Calculated properties

crystal, space group, system, functional, remark, result, experiment
HfZrAl5Si, Imm2, (112) surface, DFT-r2SCAN, -, surface energy 1.44 J/m^2, -
TlLa2NbW2O12, C2/c, -, DFT-r2SCAN, -, magnetic moment 0.00 μ_B/atom, -
hexagonal lanthanum cobalt germanide LaCoGe, No. 189, "u: 5.2, j: 0.65, double counting: fixed, bands: r2scan, kelvin: 600", "r²SCAN+DMFT at 600 K with U = 5.2 eV, J = 0.65 eV and a fixed double counting, paramagnetic, with an assumed rate for phonons", with mostly assumed scattering, DMFT resistivity in the paramagnetic state at 600 K 124 μΩ·cm, -
hexagonal scandium gallium oxide ScGaO3, No. 194, -, DFT-r2SCAN, -, magnetic moment 0.00 μ_B/atom, -
hexagonal lutetium copper gallium oxide Lu2Cu3GaO6, No. 193, -, r²SCAN+U, -, incompressibility 144 GPa, -
LiSbP2S6, R3, -, "r²SCAN, static, by perturbation theory", -, powder-averaged static SHG coefficient 19.03 pm/V; maximum static SHG coefficient for parallel polarizations 27.34 pm/V, -
Li2Si2O5, Imm2, (010) surface, DFT-r2SCAN, -, E_vac − E_VBM 5.68 eV, -
tetragonal As16 Si9 Te4 Zn10, No. 82, -, r²SCANh, -, V/N 22.6 Å³ per atom, -
ScBeB4, Cmmm, -, DFT-r2SCAN, -, theoretical density 3.17 g/cc; energy relative to competing phases -11 meV per atom; E_coh 5.96 eV/atom; DOS(EF) 0.12 per eV per atom, -
monoclinic Al3 Cd1 N5 Si1, No. 4, -, r²SCAN+rVV10, -, magnetic moment 0.00 μ_B/atom, -
CdHfN2, R-3m, -, r²SCAN+rVV10, -, calculated minimum vertical gap between the valence and conduction bands 2.66 eV, -
Ba2LaGaO5, P21/c, -, DFT-r2SCAN, -, magnetic moment 0.00 μ_B/atom, -
inverse spinel MgGa2O4, No. 91, temperature: 300, DFT-r2SCAN, -, "lattice thermal conductivity along the c axis at room temperature (BTE, r2SCAN) 29.65 W/m-K", "MgGa2O4 (spinel, Fd-3m): thermal conductivity 16.26 W/(m K) (single crystal, 298 K)"
monoclinic nickel platinum silicide NiPt3Si4, No. 11, -, "r²SCAN, intrinsic part, bands filled at 300 K", -, SHC for spin along the spin-current direction (r2SCAN) 147 ħ/e S/cm; spin Hall conductivity (r2SCAN) 94 ħ/e S/cm, -
rhombohedral scandium titanium nitride ScTiN2, No. 166, -, r²SCAN+rVV10, -, magnetic moment 0.00 μ_B/atom, -
BaSr3Sc2Ga2O10, P21, -, DFT-HSE06, -, maximum directional lattice thermal conductivity κ_lat at room temperature with the HSE06 hybrid functional 2.59 W/m-K, -
orthorhombic hafnium zinc nitride Hf3ZnN, No. 63, -, DFT-r2SCAN, -, magnetic moment 0.00 μ_B/atom, -
orthorhombic lithium titanium oxide Li2TiO3, No. 44, -, r²SCAN+U, -, theoretical density 3.53 g/cc; energy relative to competing phases 17 meV per atom, Li2TiO3 (C2/c): density 3.42 g/cm³
hexagonal Ba-Ca-Ag compound BaCaAg10, No. 191, -, DFT-r2SCAN, -, electron-phonon resistivity at 300 K 13.7 μΩ·cm, -
monoclinic Ge1 Os2 Si1, No. 4, -, DFT-r2SCAN, -, magnetic moment 0.00 μ_B/atom, -
monoclinic Br2 O1 Ta1, No. 12, -, r²SCAN+D4, -, theoretical density 6.42 g/cc, -
GaAl4, R-3m, -, "r²SCAN, from the Fermi surface", -, direction-averaged plasma frequency 11.26 eV, -
K8TaMo7O24, P4/mmm, -, DFT-r2SCAN, -, polarization-dependent reflectance difference (633 nm) 32 points; mean interband contribution to Im ε between 800 and 2500 nm 5.4; spectrally averaged (700–1350 nm) volume-normalised absorption of a small nanosphere in water 47.9 μm² per μm³; spectrally averaged (400–700 nm) volume-normalised absorption of a small nanosphere in water 3.6 μm² per μm³, -
orthorhombic palladium silicide Pd5Si3, No. 55, -, DFT-r2SCAN, -, magnetic moment 0.00 μ_B/atom, -
CuBe2CoO4, R3m, -, r²SCAN+U, -, E_f -2.04 eV/atom, -
hexagonal lithium chromium telluride LiCrTe2, No. 187, -, DFT-r2SCAN, -, E_f -0.53 eV/atom, -
monoclinic yttrium scandium iridium sulfide Y2ScIrS6(001) surface, No. 14, -, DFT-r2SCAN, -, E_vac − E_VBM 4.91 eV, -
PdPtSi, P-62m, -, DFT-PBEsol, -, line resistivity at 8 nm linewidth and 300 K (square cross-section) 37.6 μΩ·cm, -
orthorhombic lead titanium vanadium oxide Pb2TiVO6, No. 25, -, r²SCAN+U, -, theoretical density 7.51 g/cc; energy relative to competing phases 8 meV per atom, -
trigonal C4 K3 S1, No. 156, -, r²SCAN+rVV10, -, optical transmission window width above the lowest-energy plasmon 1.30 eV; bandwidth of hyperbolic dispersion 0.35 eV; chroma √(a*² + b*²) 26; lightness in CIE L*a*b* colour space 15; color coordinate a* 7; b* (yellowness/blueness) -25, -
trigonal indium aluminum antimonide InAl3Sb4, No. 156, carriers: holes, "a thermal average over PBEsol's bands (fitted to HSE06's, with spin-orbit coupling)", -, HSE06 hole conductivity mass m*_cond 0.282 mₑ, -
V2CCl2, P-3m1, -, DFT-r2SCAN, -, theoretical density 4.05 g/cc; energy relative to competing phases 171 meV per atom; E_coh 5.01 eV/atom; DOS(EF) 0.29 per eV per atom, -